Compound; Space group; Method; Average volume per atom [Å³/atom]
K2CdSiTe4; #121; r²SCAN+rVV10; 32.5
BiTaSe2; P-6m2; r²SCAN+rVV10; 23.9
AlNSCl3; #12; HSE06+D3; 24.9
AgIn2AsSe2; R3m; r²SCAN+rVV10; 26.1